{"formula": "the reactant complex of the gas-phase abstraction Al(CH3CH(CH3)O)(CH3)2 + Br → Al(CH3CH(CH3)O)(CH2)(CH3) + HBr", "case": "doublet", "xc": "ωB97X-D3(BJ)", "entropy change from the isolated reactants at 298 K and 1 bar [J/(mol K)]": -121.9, "Al–Br distance for the extra bond between the two reactants [Å]": 2.28, "Mayer bond index of the additional Al–Br bond joining the two reactants": 1.07, "overall charge on the first reactant's atoms by Hirshfeld (stockholder) partitioning [e]": 0.23, "sum of atomic spin populations over the first reactant": 0.96}
{"formula": "Ti(NH2)3F + NH3 → Ti(NH2)4 + HF (gas-phase protonolysis)", "xc": "ωB97M-V//ωB97X-D3(BJ)", "remark": "this method missed its lab check on transition metals' reaction enthalpies", "molar reaction enthalpy ΔrH at T = 298 K [kJ/mol]": 117.4, "ΔG of reaction at 100 °C and 1 bar [kJ/mol]": 117.2, "ΔG of reaction at 200 °C and 1 bar [kJ/mol]": 116.8, "ΔG of reaction at 300 °C and 1 bar [kJ/mol]": 116.1, "ΔG of reaction at 400 °C and 1 bar [kJ/mol]": 115.3}
{"formula": "N2H4* → 2 NH2* on Cp-precovered Mo(321) (2.4 Cp/nm²)", "case": "surface cell area 1.67 nm²", "xc": "harmonic transition-state theory on RPBE//rev-vdW-DF2", "remark": "the layer rearranges into a lower form than its reference; the layer has a lower arrangement that the search missed", "log10 of the backward rate constant in site⁻¹ s⁻¹ at 300 °C and unit coverages": -19.5}
{"formula": "α-cristobalite SiO2(101) surface with 4.9 single silanol groups/nm²", "case": "reaction O-WF5* + AcOH → O-WF4(OAc)* + HF (co-reactant's ligand exchange; following O-H* + WF6 → O-WF5* + HF; the grafted W is bonded to one O of the surface), 1.63 nm² supercell", "xc": "transition-state theory on rev-vdW-DF2//r²SCAN+rVV10", "remark": "r2SCAN+rVV10 missed its lab check on barriers; a lower path may exist; the products lie above the transition state", "log10 of the reaction rate per free site (s⁻¹) from the gas phase at 1 Torr and 100 °C": -3.3, "log10 of the reaction rate per free site (s⁻¹) from the gas phase at 1 Torr and 200 °C": -2.8, "log10 of the reaction rate per free site (s⁻¹) from the gas phase at 1 Torr and 300 °C": -2.4, "log10 of the reaction rate per free site (s⁻¹) from the gas phase at 1 Torr and 400 °C": -2.1, "log10 of the rate constant (s⁻¹) for reaction from the adsorbed state at 100 °C": -2.4, "log10 of the rate constant (s⁻¹) for reaction from the adsorbed state at 200 °C": 0.5}
{"formula": "a-InGaZnO (In:Ga:Zn = 3:2:1)", "case": "In atom (bonded to 5 O; 3.18 Å from the defect) at an O vacancy with two H 2.1 and 4.1 Å away (charge +2; as one H on metal and a hydroxyl; the missing O was bonded to 1 In and 2 Ga; the metals nearest to the vacant site are Ga at 2.4 Å, In at 2.5 Å, Ga at 2.6 Å, In at 3.2 Å and In at 3.3 Å)", "xc": "LAK on r²SCAN geometries", "remark": "such values missed their lab check, which had only other elements; a learned potential made the glass", "C_Q(¹¹⁵In) [MHz]": 111}
{"formula": "monoclinic HfO2", "sg": "P21/c", "case": "Si on Hf's site next to Si on Hf's site, net spin 1 μB at charge -1 and 0 μB at charge -2", "xc": "r²SCAN", "remark": "one charge is never the lowest (negative U)", "mass-weighted displacement ΔQ between charge states -1 and -2 [amu^½ Å]": 2.21, "largest atomic displacement between the -1 and -2 charge states [Å]": 0.20}
{"formula": "Al(N(CH3)2)(Me-amd) adsorbed on Al-terminated NiAl(100)", "case": "Me-amd: N,N'-dimethylacetamidinate", "xc": "rev-vdW-DF2", "ΔΦ (after minus before adsorption) at one adsorbate per 1.49 nm² [eV]": -0.89, "largest harmonic frequency of the adsorbed species [cm⁻¹]": 3052}
{"formula": "gaseous AlCl2(iPr-amd)", "case": "name: dichloro(N,N'-diisopropylacetamidinato)aluminium", "xc": "binary-encounter-Bethe (BEB) theory on G0W0 levels//ωB97X-D3(BJ)", "remark": "not checked against measurements", "total electron impact ionisation cross-section at 10 eV [Å²]": 0.185, "total electron impact ionisation cross-section at 12 eV [Å²]": 0.938, "total electron impact ionisation cross-section at 15 eV [Å²]": 4.62, "total electron impact ionisation cross-section at 20 eV [Å²]": 12.8, "total electron impact ionisation cross-section at 30 eV [Å²]": 24.5, "total electron impact ionisation cross-section at 50 eV [Å²]": 33.9}
{"formula": "bare InAs(110)", "case": "C atom (in C2H6N; bonded to 3 H and N; one of 2 alike) of the adsorbed product of the step Hf(NMe2)4 → Hf(NMe2)3* + NMe2*, coverage 0.64 per nm²", "xc": "HSE06 ΔSCF on r²SCAN+rVV10 geometries", "remark": "its lab check passed, but had no case like this; the product may have lower forms", "EB(C 1s) (adsorbate-free surface E_vac = 0, calibrated to one experimental line) [eV]": 289.33}
{"formula": "gaseous PdS", "case": "name: palladium monosulfide", "xc": "G0W0@ωB97X-D3(BJ)//ωB97X-D3(BJ)", "remark": "not checked against measurements", "EB of occupied level 1 (numbered from the HOMO, degenerate levels grouped) [eV]": 8.3, "EB of occupied level 2 (numbered from the HOMO, degenerate levels grouped) [eV]": 8.6, "EB of occupied level 3 (numbered from the HOMO, degenerate levels grouped) [eV]": 9.4, "EB of occupied level 4 (numbered from the HOMO, degenerate levels grouped) [eV]": 9.5, "EB of occupied level 5 (numbered from the HOMO, degenerate levels grouped) [eV]": 9.9, "EB of occupied level 6 (numbered from the HOMO, degenerate levels grouped) [eV]": 10.2}
{"formula": "bare (11-20) face of 4H-SiC", "case": "intact adsorbed SiMe3Cl, adsorbed at a surface density of 0.93 × 10¹⁴ per cm²", "xc": "r²SCAN on r²SCAN+rVV10 geometries", "remark": "at best metastable, as a reacted form is lower", "adsorption-induced vacuum level shift ΔE_vac (relative to the surface without adsorbate) [eV]": -1.41}
{"formula": "SiH2Cl2* dissociation to SiHCl2* and H* on the Co/Si-terminated CoSi(100) surface at a preadsorbed Cl coverage of 8.5 nm⁻²", "case": "surface cell area 1.17 nm²", "xc": "harmonic transition-state theory on optB88-vdW//rev-vdW-DF2", "remark": "the same calculation in rev-vdW-DF2 missed its lab check on clean surfaces' barriers; the surface itself rearranges; getting through the layer probably has a higher barrier", "common logarithm of the reaction probability per surface collision from the gas phase at 300 °C, layer blocking not included": -10.9}
{"formula": "amorphous InGaZnO4 with 6.9 OH/nm²", "case": "band of the O-H stretch of OH bonded to Ga and In (one mode per cell) at the reacting site before the step O-H* + SiH3(NiPr2) → O-SiH3* + HNiPr2, cell area 1.2 nm²", "xc": "rev-vdW-DF2", "remark": "not checked against measurements; one small patch, and a learned potential made the glass", "IR intensity per cell with the field normal to the surface [km/mol]": 11}
{"formula": "gaseous NH2", "case": "name: amino radical", "xc": "binary-encounter-Bethe (BEB) theory on G0W0 levels//ωB97X-D3(BJ)", "remark": "this method missed its lab check", "maximum total electron ionization cross section σ_max [Å²]": 2.68}
{"formula": "indium aluminum arsenide InAl3As4", "sg": "P-43m", "case": "Mg in an interstitial position, chemically ordered alloy, elemental reservoirs (Δμi = 0 for all species)", "xc": "rev-vdW-DF2 with HSE06 band edges", "remark": "a lower state may be missing; not checked against measurements", "defect formation energy E^f for a mid-gap Fermi level [eV]": 1.22, "equilibrium charge state for a mid-gap Fermi level [e]": 2}
{"formula": "HfZrO4", "sg": "Pc", "case": "N on O's site next to Ti on Hf's site, polar orthorhombic phase, Hf and Zr in alternate (001) planes, charge +1, on the O site with 2 Hf at 2.04 to 2.14 Å and 1 Zr at 2.17 Å, atom: O with 1 N at 1.51 Å, 1 Ti at 1.92 Å and 1 Zr at 2.24 Å, 1.5 Å from the defect", "xc": "r²SCAN ΔSCF", "remark": "such values missed their lab check", "O 1s BE shift referenced to the same crystallographic site in the pristine host [eV]": 1.98, "O 1s BE shift referenced to the mean over O sites in the pristine host [eV]": 1.76, "initial-state contribution to the O 1s core-level shift relative to the same site in the perfect crystal [eV]": 2.20, "final-state contribution to the O 1s core-level shift relative to the same site in the perfect crystal [eV]": -0.22}
{"formula": "the reaction HfCp2Cl* → HfCpCl* + (Cp)* on Si-terminated HfSi(210) (axes b < c < a)", "xc": "rev-vdW-DF2", "remark": "this method missed its lab check", "activation energy from the adsorbed reactant [eV]": 0.35}
{"formula": "aqueous oxidation of the Si-Sb bond of SiF3-SbH2 (a cluster model of antimony-doped silicon) by HO2⁻", "case": "3 additional explicit water molecules, 1 M etchant, stepwise oxidation", "xc": "ωB97M-V/SMD//B3LYP-D4", "remark": "this method missed its lab check", "gas-phase electronic energy component of the Gibbs free energy of activation at 25 °C [kJ/mol]": 30.0, "implicit-solvent correction to the activation free energy at 25 °C [kJ/mol]": 0.5, "zero-point energy contribution to the Gibbs free energy of activation at 25 °C [kJ/mol]": -4.8, "thermal enthalpy term in the activation free energy at 25 °C [kJ/mol]": 0.0, "entropic contribution (−TΔS‡) to the Gibbs free energy of activation at 25 °C [kJ/mol]": -0.8}
{"formula": "Mo in place of one Si atom 2.3 Å below the Mo/Si-terminated tetragonal MoSi2(110) surface", "xc": "rev-vdW-DF2", "remark": "this method missed its lab check on pure metals", "Mo-for-Si substitution energy vs. solid molybdenum and silicon [eV]": 2.18, "energy of segregation from the corresponding site 4.5 Å deep to this site (negative if favorable) [eV]": -0.82}
{"formula": "the first transition state in the aqueous cleavage of the Si-Si bond of SiH2(NH2)-SiH3 (a cluster model of silicon-rich nitride) by OH⁻", "case": "3 further explicit waters, etchant at 1 mol/L, associative path; at this point: Si-O forms and H transfer", "xc": "ωB97M-V/SMD//B3LYP-D4", "Si-Si Wiberg bond order (bond to the leaving group)": 0.98, "IAO-derived charge of the silicon center [e]": 0.77, "IAO charge on the leaving Si [e]": 0.36, "WBI of the forming Si–O bond": 0.04}
{"formula": "rutile GeO2", "case": "Mo at the Ge position, total spin moment of 2 μB in the 0 charge state and 3 μB in the -1 charge state", "xc": "r²SCAN", "remark": "one charge would lose its carrier to a band; this method missed its lab check", "E(0/−1) - E_VBM [eV]": 2.95, "E_CBM - E(0/−1) [eV]": -0.44}
{"formula": "amorphous In-Ga oxide (In:Ga = 1:5)", "case": "108 O atoms, defect-free, quenched sample 8", "xc": "r²SCAN", "remark": "not checked against measurements; a learned potential made the glass", "site-to-site standard deviation of the initial-state oxygen 1s core-level shift [eV]": 0.34, "minimum initial-state O 1s binding energy shift relative to the mean [eV]": -1.29, "highest O 1s binding energy shift from the atoms' average in the initial-state approximation [eV]": 0.89}
{"formula": "AlN(10-10), with one NH2 on each top Al and one H on each top N", "case": "C atom (bonded to 3 H and In; one of 3 alike) of intact adsorbed InMe3, coverage 1.08 per nm²", "xc": "r²SCAN+rVV10", "carbon–hydrogen bond length [Å]": 1.09, "carbon–indium bond length [Å]": 2.20, "vertical distance above the highest heavy atom of the adsorbate-free surface [Å]": 1.9}
{"formula": "amorphous In-Ga-Zn oxide (In:Ga:Zn = 4:2:3)", "case": "O atom (bonded to 4 In; 3.97 Å from the defect) at an O vacancy with one H 3.4 Å away (charge -1; as H on metal; the missing O was bonded to 1 In, 1 Ga and 2 Zn; the metals nearest to the vacant site are In at 1.4 Å, In at 2.1 Å, In at 2.1 Å, Zn at 3.0 Å and Ga at 3.4 Å)", "xc": "r²SCAN", "remark": "such values missed their lab check; a learned potential made the glass; metals trap two of the electrons, and in HSE06 such forms are almost never as stable as charge +1", "¹⁷O quadrupolar coupling constant C_Q [MHz]": 2.35, "asymmetry ηQ of the quadrupole coupling tensor": 0.26}